DFT results

Calculations on the CaSi/Si(111) interface with r2SCAN with HSE06 band edges (remark: this method failed its lab check) yield a barrier height Φ_Bn of 0.68 eV and a barrier height Φ_Bp of 0.44 eV.

With r2SCAN+rVV10 with HSE06 band edges, we obtain for the perovskite Ti₃AlC(100)/hexagonal MoTe₂(0001) interface (remark: this method failed a lab check: a barrier's change between two metals on one substrate) a barrier height Φ_Bn of 0.28 eV and a barrier height Φ_Bp of 0.92 eV.

With r2SCAN+rVV10, we obtain for a film of hexagonal Be(10-10) on rhombohedral GaBO₃(10-14) (remark: this method failed a lab check: work of separation) an ideal work of separation (W_sep) of 1.10 J/m².

With r2SCAN, we obtain for the interface between largely disordered LaTa and a-Al₂O₃, with 2 interfacial O atoms per nm² (remark: a learned potential made the glass; this method failed its lab check) an effective work function (EWF) of 3.405 eV.

Calculations on the junction between β-AlIn₀.₂₅Ga₀.₇₅O₃ and β-(In₀.₁₂₅Ga₀.₈₇₅)₂O₃ on a (001) β-Ga₂O₃ substrate with a dielectric-dependent hybrid + SOC yield a conduction band offset of β-(In0.125Ga0.875)2O3 with respect to β-AlIn0.25Ga0.75O3 of -0.701 eV, a calculated E_g(β-AlIn₀.₂₅Ga₀.₇₅O₃) of 5.706 eV and a calculated E_g(β-(In0.125Ga0.875)2O3) of 4.863 eV.

With r2SCAN, we obtain for a-Si₀.₇Al₀.₃O₁.₅₉N₀.₁₈/GaN (remark: a learned potential made the glass) a density of the dielectric of 2.367 g cm⁻³ and a high-frequency dielectric constant of the insulator of 2.336.

Calculations on a film of orthorhombic AlInN₂(010) [wurtzite (10-10)] on cubic SrN₂O₆(111) with r2SCAN+rVV10 yield an ideal work of separation (W_sep) of 0.50 J/m², a d_min (film–substrate) of 2.32 Å and an interface dipole of 0.22 eV.

Calculations on Ir(111) on C(001) (diamond structure) with r2SCAN+rVV10 (remark: this method failed its lab check) yield a separation work of 4.02 J/m², an interfacial work of adhesion (bounded above by 2γ of the metal) of 4.02 J/m² and a wetting angle of 68 degrees.

With r2SCAN+rVV10, we obtain for a film of orthorhombic Ta₅B₆(010) on cubic CoSi₂(111) a d_min (film–substrate) of 2.02 Å.

With r2SCAN with HSE06 band edges, we obtain for the interface between crystalline HfVN₂ and a-ZrO₂, with 7 interfacial O atoms per nm² (remark: a learned potential made the glass; doubtful) a barrier height Φ_Bp of 3.192 eV.

With r2SCAN+rVV10 with HSE06 band edges, we obtain for single-layer SnSe contacted by AuIn₂(111) (remark: this method failed a lab check: a barrier's change between two contacts, against spectra) a barrier height Φ_Bn of 0.656 eV and a barrier height Φ_Bp of 0.889 eV.

With r2SCAN+rVV10 with HSE06 band edges, we obtain for the monoclinic TaSe₃(10-1)/cubic SrF₂(111) interface (remark: this method failed a lab check: a barrier's change between two metals on one substrate) a barrier height Φ_Bn of 5.04 eV and a barrier height Φ_Bp of 4.03 eV.

Calculations on the Sb/AlP(001) interface with r2SCAN with HSE06 band edges (remark: this method failed a lab check: a barrier's change between two contacts on one III–V crystal; this method failed a lab check: a barrier's change between two nitrides or other such compounds on Si or Ge) yield a barrier height Φ_Bn of 0.64 eV and a barrier height Φ_Bp of 1.61 eV.

With r2SCAN, we obtain for TaB2 on β-Ga2O3(001) an interface energy of 1.35 J/m².

Calculations on a film of body-centered tetragonal In(110) on hexagonal CdS(11-20) with r2SCAN+rVV10 (remark: this method failed a lab check: work of separation) yield an ideal work of separation (W_sep) of 0.53 J/m².

Calculations on the hexagonal Zr(10-11)/tetragonal YPO₄(110) interface with r2SCAN+rVV10 with HSE06 band edges (remark: this method failed a lab check: a barrier's change between two metals on one substrate) yield a barrier height Φ_Bn of 2.29 eV and a barrier height Φ_Bp of 5.58 eV.